r2SCAN gives La-site Hf (HfLa) in rocksalt lanthanum monotelluride (1/16 substitution) an energy of substitution of 3.71 eV. PET-OMat-S (machine-learned potential) predicts that Al substituting for Si (next to 4 C) in SiC (Pmma) (1 in 16) has an energy of substitution of -0.03 eV. PBEsol predicts that B substituting for C in Si2CGe (P3m1) (1 in 9) has an energy of substitution of -1.44 eV. revPBE predicts that Sc-site Zr (ZrSc) in ScHf3 (P6_3/mmc) (1/6 substitution) (remark: doubtful: it includes the strain energy of another functional's geometry) has an energy of substitution of -0.02 eV.